First-principles data

As_Ge in the film at the a-Ti0.50(Si,Ge)0.50/Si0.5Ge0.5 interface (wide sample 6, site 24, coordinated by 7 Ti) was studied in r2SCAN (VASP, relaxed, force limit: 0.01), where its segregation energy from the bulk equals -1.39 eV, its shift of the electron barrier equals -0.0169 eV and its volume added by the dopant equals 0.415 Å³.

the sulfur impurity occupying germanium site 5 in plane 3, surrounded by 2 Ge and 2 Si, at an amorphous Ti0.50(Si,Ge)0.50 contact on Si0.5Ge0.5 (wide sample 7) was studied in r2SCAN (VASP, relaxed), where its segregation energy from the bulk equals -1.66 eV, its shift of the electron barrier equals -0.296 eV and its volume added by the dopant equals -4.40 Å³.

Within HSE06 + SOC, Ga_Si in the film at the a-Ti0.50(Si,Ge)0.50/Si0.5Ge0.5 interface (sample 11, site 1, coordination: 2 Ge, 2 Si) is found to have a segregation energy from the bulk of -0.815 eV and a shift of the electron barrier of 0.145 eV.

Sb for Si in plane 3 (site 3, with 4 Si as neighbours) at a contact of amorphous Ti0.50Si0.50 on Si, sample 1 was studied in r2SCAN (VASP, relaxed), where its segregation energy from the bulk equals -0.507 eV, its shift of the electron barrier equals -0.226 eV and its volume added by the dopant equals 8.84 Å³.

Within HSE06 + SOC, the As-for-Si substitution at plane 3, site 3 (4-fold coordinated by Si) in a-Y0.33Si0.67-on-Si contact sample 4 is found to have a segregation energy from the bulk of -0.552 eV and a shift of the electron barrier of -0.686 eV.

Ga for Si in plane 3 (site 4, with 1 Ti and 4 Si as neighbours) at a contact of amorphous Ti0.50Si0.50 on Si, sample 1 was studied in r2SCAN (VASP, relaxed), where its segregation energy from the bulk equals -1.17 eV, its shift of the electron barrier equals 0.281 eV and its volume added by the dopant equals 1.17 Å³.

Within PET-MAD (a learned potential, unrelaxed), S substituting for Si in plane 3 (site 1, 4 Si neighbors) at the a-Ti0.50Si0.50/Si interface, wide sample 7 is found to have a segregation energy from the bulk of -0.789 eV.

Se for Si in the film (site 1, with 4 Ti and 3 Si as neighbours) at a contact of amorphous Ti0.50Si0.50 on Si, wide sample 1 was studied in PET-MAD (a learned potential, unrelaxed), where its segregation energy from the bulk equals -1.03 eV.